We ran rSCAN on HgGaSbTe (space group R3m, #160) and found that its E_f is -0.21 eV atom⁻¹. When YZr2Co4Zn (space group R-3m, #166) is calculated with GGA-PBEsol, the E_f is -0.20 eV atom⁻¹.